| crystal | space group | method | cell volume per atom [Å³ per atom] |
|---|---|---|---|
| As1 La1 Te3 | No. 33 | r²SCAN | 33 |
| calcium hafnium oxide | No. 161 | r²SCAN0 | 13 |